With r2SCAN, we obtain for a V(Ag)^{0} center in Ag6O8SSi in I4_1/amd (Ag-rich limit) an E_form of 0.6 eV.

Calculations on chalcopyrite MgSnAs2 in I-42d with r2SCAN yield a calculated band gap of 1.0 eV.

Calculations on the Ca2InN(150) surface in Cmcm with LDA yield an electron work function of 3.2 eV.

Calculations on Bi4O4Se3 in Amm2 with r2SCAN+rVV10 yield a degree of elongation of the equilibrium particle shape of 1.03.

Calculations on CZr3 in R-3m (partner: Cu(111)) with a learned potential, on a structure that it relaxed and DFT didn't yield a work of adhesion to Cu(111) from a machine-learning potential (structure relaxed with the potential, not with DFT) of 3.83 J/m².

With HSE06, we obtain for Ge2O7Y2 in P4_32_12 a net magnetization of 0.0 μB/atom.

Calculations on CHf3Pd in Cmcm with r2SCAN yield an average volume per atom of 17 Å^3/atom.

With r2SCAN+D4, we obtain for Sb10Se3 in R-3m a net magnetization of 0.0 μB/atom.